amorphous InGaZnO4 (cooled at 270 K/ps), In atom (bonded to 5 O; 2.80 Å from the defect) at an O vacancy holding one H (charge -1; as H on metal; the missing O was bonded to 2 In and 1 Ga; nearest metals Zn at 1.5 Å, In at 1.9 Å, Zn at 2.1 Å, Zn at 2.6 Å and Ga at 3.0 Å)
functional: LAK on r²SCAN geometries
remark: such values missed their lab check, which had only other elements; a learned potential made the glass; metals trap two of the electrons, and in HSE06 such forms are almost never as stable as charge +1; includes a lasting rearrangement of the glass
¹¹⁵In quadrupole coupling C_Q (eQV_zz/h): 185 MHz